Simulation summary

GaN, H in an interstitial position neighboring interstitial N (H(i)–N(i)), spin-polarized, total moment 0 μB at charge state +2 and 1 μB at charge state +1 / HISS (remark: the pair isn't bound at some charges; such values missed their lab check) / vertical emission energy for radiative capture of an electron by the defect in charge state +2: 2.50 eV / vertical optical transition energy for hole ionization at q = +2: 1.56 eV
cubic diamond (C), Be-vacancy complex (Be(C)–V(C)), spin-polarized, total moment 1 μB at charge state -1 and 2 μB at charge state -2 / HSE06 (remark: such energies were too low in their lab check) / vertical emission energy for radiative capture of an electron by the defect in charge state -1: 2.49 eV / optical ionization energy (vertical) for electron detrapping from charge -2: 2.70 eV / vertical transition energy for radiative hole capture, initial charge state -2: 2.59 eV / vertical optical transition energy for hole ionization at q = -1: 2.81 eV
cassiterite (SnO2), C incorporated on the O sublattice (C(O)), spin state with total moment 1 μB for defect charge +5 and 0 μB for defect charge +4, metastable form of the defect at charge +4 / DD-r2SCAN (remark: it has rearranged away from the named sites; one charge is never the lowest (negative U); the same atoms are lower as another defect; an unsure charge correction; such values missed their lab check) / vertical emission energy for radiative capture of an electron by the defect in charge state +5: 1.28 eV / optical ionization energy (vertical) for electron detrapping from charge +4: 3.14 eV / vertical transition energy for radiative hole capture, initial charge state +4: 0.85 eV / vertical optical transition energy for hole ionization at q = +5: 2.71 eV
rutile (TiO2), Co incorporated on the Ti sublattice (Co(Ti)), spin-polarized, total moment 3 μB at charge state +2 and 2 μB at charge state +1 / HSE06 (remark: the same atoms are lower as another defect; one charge is never the lowest (negative U); depends on the cell's size; such energies were too low in their lab check) / vertical emission energy for radiative capture of an electron by the defect in charge state +2: 1.77 eV
sinoite (Si2N2O), Sb incorporated on the Si sublattice (Sb(Si)), spin state with total moment 1 μB for defect charge -2 and 0 μB for defect charge -3, metastable form of the defect at charge -2 / HISS (remark: one charge is never the lowest (negative U); the same atoms are lower as another defect; such values missed their lab check) / vertical emission energy for radiative capture of an electron by the defect in charge state -2: 0.23 eV / optical ionization energy (vertical) for electron detrapping from charge -3: 3.00 eV / vertical transition energy for radiative hole capture, initial charge state -3: 4.43 eV / vertical optical transition energy for hole ionization at q = -2: 7.20 eV
monoclinic ZrO2 (space group P2_1/c, no. 14), Pt incorporated on the Zr sublattice (Pt(Zr)), spin state with total moment 1 μB for defect charge -3 and 0 μB for defect charge -4, metastable form of the defect at charge -4 / HISS (remark: one charge is never the lowest (negative U); it has rearranged away from the named sites; a lower electronic state was found; the host also self-traps holes; such values missed their lab check) / vertical transition energy for radiative hole capture, initial charge state -4: 3.82 eV
beta-Si3N4, C incorporated on the Si sublattice neighboring Hf incorporated on the Si sublattice (C(Si)–Hf(Si)), spin-polarized, total moment 0 μB at charge state 0 and 1 μB at charge state -1 / HISS (remark: such values missed their lab check) / vertical emission energy for radiative capture of an electron by the defect in charge state 0: 1.84 eV / optical ionization energy (vertical) for electron detrapping from charge -1: 3.78 eV / vertical transition energy for radiative hole capture, initial charge state -1: 2.85 eV / vertical optical transition energy for hole ionization at q = 0: 4.79 eV
hexagonal La2O3, C incorporated on the La sublattice (C(La)), spin-polarized, total moment 1 μB at charge state +2 and 0 μB at charge state +1 / r2SCAN (remark: the same atoms are lower as another defect; such energies were too low in their lab check) / vertical emission energy for radiative capture of an electron by the defect in charge state +2: 2.98 eV
GaAs, Ag incorporated on the Ga sublattice (Ag(Ga)), spin-polarized, total moment 1 μB at charge state -1 and 0 μB at charge state -2 / r2SCAN (remark: such energies were too low in their lab check) / vertical emission energy for radiative capture of an electron by the defect in charge state -1: 0.39 eV / optical ionization energy (vertical) for electron detrapping from charge -2: 0.55 eV / vertical transition energy for radiative hole capture, initial charge state -2: 0.40 eV / vertical optical transition energy for hole ionization at q = -1: 0.56 eV
hexagonal GeO2, Mg incorporated on the Ge sublattice (Mg(Ge)), spin state with total moment 4 μB for defect charge +2 and 3 μB for defect charge +1, metastable form of the defect at charge +1 / HISS (remark: it has rearranged away from the named sites; the same atoms are lower as another defect; the spin is unsure; such values missed their lab check) / vertical emission energy for radiative capture of an electron by the defect in charge state +2: 3.97 eV / optical ionization energy (vertical) for electron detrapping from charge +1: 6.70 eV / vertical transition energy for radiative hole capture, initial charge state +1: 0.22 eV / vertical optical transition energy for hole ionization at q = +2: 2.94 eV
4H-SiC, S incorporated on the C sublattice neighboring interstitial C (S(C)–C(i)), at the h site of C, total magnetic moment 0 μ_B for q = +2 and 1 μ_B for q = +1 / HSE06 (remark: it has rearranged away from the named sites; the pair isn't bound at some charges; such energies were too low in their lab check) / vertical emission energy for radiative capture of an electron by the defect in charge state +2: 1.30 eV / optical ionization energy (vertical) for electron detrapping from charge +1: 2.84 eV / vertical transition energy for radiative hole capture, initial charge state +1: 0.30 eV / vertical optical transition energy for hole ionization at q = +2: 1.84 eV
monoclinic HfO2 (space group P2_1/c, no. 14), Ni in an interstitial position (Ni(i)), spin-polarized, total moment 0 μB at charge state +2 and 1 μB at charge state +1 / HISS (remark: a lower electronic state was found; such values missed their lab check) / vertical emission energy for radiative capture of an electron by the defect in charge state +2: 1.87 eV / optical ionization energy (vertical) for electron detrapping from charge +1: 4.82 eV
GaP, P vacancy (V(P)), spin-polarized, total moment 0 μB at charge state +1 and 1 μB at charge state 0 / DD-r2SCAN (remark: one charge is never the lowest (negative U); such values missed their lab check) / vertical emission energy for radiative capture of an electron by the defect in charge state +1: 0.72 eV / optical ionization energy (vertical) for electron detrapping from charge 0: 1.52 eV / vertical transition energy for radiative hole capture, initial charge state 0: 0.84 eV / vertical optical transition energy for hole ionization at q = +1: 1.64 eV
ZnTe, Zn vacancy (V(Zn)), spin-polarized, total moment 0 μB at charge state 0 and 1 μB at charge state -1 / HSE06 (remark: the spin is unsure; such energies were too low in their lab check) / vertical emission energy for radiative capture of an electron by the defect in charge state 0: 0.44 eV / vertical optical transition energy for hole ionization at q = 0: 1.81 eV
alpha-Al2O3, C incorporated on the Al sublattice neighboring the O vacancy (C(Al)–V(O)), spin-polarized, total moment 1 μB at charge state +2 and 0 μB at charge state +1 / DD-r2SCAN (remark: one charge is never the lowest (negative U); a lower electronic state was found; such values missed their lab check) / vertical emission energy for radiative capture of an electron by the defect in charge state +2: 2.79 eV / optical ionization energy (vertical) for electron detrapping from charge +1: 8.97 eV / vertical transition energy for radiative hole capture, initial charge state +1: 1.18 eV / vertical optical transition energy for hole ionization at q = +2: 7.36 eV
CdTe, Ta incorporated on the Cd sublattice (Ta(Cd)), spin-polarized, total moment 1 μB at charge state +2 and 2 μB at charge state +1 / DD-r2SCAN (remark: such values missed their lab check) / vertical emission energy for radiative capture of an electron by the defect in charge state +2: 1.02 eV / optical ionization energy (vertical) for electron detrapping from charge +1: 1.53 eV / vertical transition energy for radiative hole capture, initial charge state +1: 0.27 eV / vertical optical transition energy for hole ionization at q = +2: 0.77 eV
beta-Ga2O3 (space group C2/m, no. 12), Ga vacancy neighboring H in an interstitial position (V(Ga)–H(i)), gallium site having 4 oxygen neighbours, mean distance 1.84 Å, excess of spin-up over spin-down worth 2 μB at charge +2 and 1 μB at charge +1 / HISS (remark: the same atoms are lower as another defect; such values missed their lab check) / vertical emission energy for radiative capture of an electron by the defect in charge state +2: 0.89 eV
alpha-quartz SiO2 (space group P3221), C on O's site next to interstitial K, net spin 1 μB at charge +2 and 2 μB at charge +1, in a metastable form at charge +1 / HSE06 (remark: it has rearranged away from the named sites; a lower electronic state was found; such energies were too low in their lab check) / vertical emission energy for radiative capture of an electron by the defect in charge state +2: 1.50 eV / vertical optical transition energy for hole ionization at q = +2: 6.32 eV
wurtzite BeO (space group P6_3mc, no. 186), H in an interstitial position (H(i)), spin state with total moment 0 μB for defect charge +1 and 1 μB for defect charge 0, metastable form of the defect at charge 0 / DD-r2SCAN (remark: one charge is never the lowest (negative U); such values missed their lab check) / vertical emission energy for radiative capture of an electron by the defect in charge state +1: 0.46 eV / optical ionization energy (vertical) for electron detrapping from charge 0: 7.47 eV / vertical transition energy for radiative hole capture, initial charge state 0: 4.24 eV / vertical optical transition energy for hole ionization at q = +1: 11.25 eV
ordered Hf0.5Zr0.5O2 (space group Pc, no. 7), Cr incorporated on the Hf sublattice (Cr(Hf)), spin-polarized, total moment 1 μB at charge state +1 and 2 μB at charge state 0 / r2SCAN (remark: such energies were too low in their lab check) / vertical emission energy for radiative capture of an electron by the defect in charge state +1: 2.60 eV
C-type Y2O3, Cu incorporated on the Y sublattice (Cu(Y)), yttrium site having 6 oxygen neighbours, mean distance 2.28 Å, excess of spin-up over spin-down worth 1 μB at charge -1 and 0 μB at charge -2 / HSE06 (remark: it has rearranged away from the named sites; the host also self-traps holes; such energies were too low in their lab check) / vertical transition energy for radiative hole capture, initial charge state -2: 1.89 eV / vertical optical transition energy for hole ionization at q = -1: 5.07 eV
wurtzite AlN (space group P63mc), Be on Al's site next to a vacancy of N, net spin 0 μB at charge +2 and 1 μB at charge +1 / HSE06 (remark: such energies were too low in their lab check) / vertical emission energy for radiative capture of an electron by the defect in charge state +2: 2.67 eV / optical ionization energy (vertical) for electron detrapping from charge +1: 5.27 eV / vertical transition energy for radiative hole capture, initial charge state +1: 0.32 eV / vertical optical transition energy for hole ionization at q = +2: 2.93 eV
InGaZnO4 (space group P2/m, no. 10), Al incorporated on the Zn sublattice neighboring the Ga vacancy (Al(Zn)–V(Ga)), ordered cations, spin moment of 1 μB in the +1 charge state and 0 μB in the 0 charge state / DD-r2SCAN (remark: one charge is never the lowest (negative U); such values missed their lab check) / vertical emission energy for radiative capture of an electron by the defect in charge state +1: 0.26 eV / optical ionization energy (vertical) for electron detrapping from charge 0: 3.37 eV / vertical transition energy for radiative hole capture, initial charge state 0: 0.72 eV / vertical optical transition energy for hole ionization at q = +1: 3.82 eV
Si, substitutional Au dopant neighboring a substitutional Ge dopant (Au(Si)–Ge(Si)), spin-polarized, total moment 2 μB at charge state +1 and 3 μB at charge state 0 / HISS (remark: the spin is unsure; such values missed their lab check) / vertical emission energy for radiative capture of an electron by the defect in charge state +1: 0.99 eV / optical ionization energy (vertical) for electron detrapping from charge 0: 1.22 eV / vertical transition energy for radiative hole capture, initial charge state 0: 0.20 eV / vertical optical transition energy for hole ionization at q = +1: 0.43 eV